The reaction [C2H3O2]* + Ru(tmm)(CO)3 → [C2H3O2]Ru(tmm)(CO)2* + CO (Ru(tmm)(CO)3 = tricarbonyl(trimethylenemethane)ruthenium) at a full inhibitor layer of acetic acid (bound by AcOH + OH* → C2H3O2* + H2O; 6.7 per nm²) on non-crystalline HfO2 with 6.7 surface OH groups per square nanometer (10 Pa gas pressure, 1.19 nm² cell) was studied in transition-state theory on rev-vdW-DF2//r2SCAN+rVV10 (remark: not checked against measurements; an unconfirmed saddle; one patch of a glass that a learned potential made; with estimated vibrations), where its base-10 logarithm of the per-site net rate in s⁻¹ at 150 °C, assuming no competing reactions equals -17.1, its base-10 logarithm of the per-site net rate in s⁻¹ at 250 °C, assuming no competing reactions equals -14.0 and its base-10 logarithm of the per-site net rate in s⁻¹ at 350 °C, assuming no competing reactions equals -11.8.